Calculated properties

- Rh₂BaSb [R3̄m]: DFT (PBEsol) average volume per atom 23.9 Å3/atom
- Ga5AlP2As4 [Pmm2], Si substituting for Ga (site 4 of 5), 1 in 10: PET-OMAD-S+D3(BJ) (machine-learned potential) substitution energy 0.71 eV
- Ni₃PtSi₅ [P3m1], Ga on the Si site (Ga_Si) (site 5 of 5), 1 out of 20: optB88-vdW (remark: doubtful: it includes the strain energy of another functional's geometry) substitution energy 0.15 eV
- MgCa₂S₃ [Immm]: HISS calculated band gap 4.17 eV
- ZrPdSb [Pnma], neutral Pd vacancy, 24-atom cell: OFR2 DOS within ~0.4 eV of E_F 0.515 states/eV per atom
- NbZr₆C₇ [R3̄m], neutral Zr vacancy (V_Zr) (site 1 of 3), 42-atom simulation cell: r2SCAN meta-GGA (remark: doubtful: the cell's symmetry or starting geometry may have kept it from a lower structure) DOS within ~0.4 eV of E_F 0.270 states/eV per atom
- Cu₃CaS₃ [R3̄], neutral S self-interstitial (Sᵢ), 28-atom simulation cell: r2SCAN meta-GGA DOS within ~0.4 eV of E_F 0.544 states/eV per atom
- Pt₈Ru [I4/mmm], (1 1 0) facet, film thickness 17.6 Å: r2SCAN meta-GGA calculated band gap 0.00 eV
- AlGa₂Ni₃ [P3̄m1], Si on the Ga site (Si_Ga), 1 out of 12: HSE06 hybrid DFT DOS within ~0.4 eV of E_F 0.275 states/eV per atom
- TiZr₂Hf₂N₅ [I4mm]: HSE03 DOS within ~0.4 eV of E_F 0.321 states/eV per atom
- AgMgSr₂ [P4/mmm], Sn on the Mg site (Sn_Mg), 1 out of 8: r2SCAN meta-GGA substitution energy -1.67 eV
- Ca3Au9Sn2 [C2/m]: HISS DOS within ~0.4 eV of E_F 0.308 states/eV per atom